| crystal | symmetry | system | method | result |
|---|---|---|---|---|
| Mo2 W1 Zr1 | Fm-3m, No. 225 | - | DFT-PBEsol | mean atomic volume 16.5 Å³ per atom |
| Zr2InN | P63/mmc | +1.5% uniaxial strain along [0001] | DFT (LDA) | N(E) within ~0.2 eV of EF 0.401 states/eV per atom |